First-principles data

Compound  Symmetry  Case  Functional  Work function Φ [eV]
Fe$_4$PdNi$_7$(001)  P-1  slab thickness = 6.1 Å  HSE06 hybrid DFT  4.86